layer of O atoms adsorbed on the (0001) surface of Ti$_5$Si$_3$ terminated by Si and Ti, 10.4 O atoms/nm²; r²SCAN+rVV10 on rescaled rev-vdW-DF2 geometries (remark: the same calculation in rev-vdW-DF2 missed its lab check on pure metals; the slab may have a lower magnetic state; metastable, as a structure with one of the layer's atoms under the surface lies lower); average adsorption energy per O atom relative to H$_2$O(g) − H$_2$(g), negative if exothermic -1.78 eV
atomic O overlayer on the Si-terminated (110) facet of Mo$_3$Si, 10.3 O atoms/nm²; r²SCAN+rVV10 on rescaled rev-vdW-DF2 geometries (remark: the same calculation in rev-vdW-DF2 missed its lab check on pure metals); average adsorption energy per O atom relative to H$_2$O(g) − H$_2$(g), negative if exothermic -0.84 eV
a layer of atomic O on the Si-terminated MnP-type RhSi(011) surface, axes b < a < c, 10.1 O atoms/nm²; BEEF-vdW on rescaled rev-vdW-DF2 geometries (remark: the same calculation in rev-vdW-DF2 missed its lab check on pure metals; the layer reconstructs the surface, and other reconstructions may be lower; metastable, as a structure with a displaced host atom lies over 1 eV lower); average adsorption energy per O atom relative to H$_2$O(g) − H$_2$(g), negative if exothermic -0.18 eV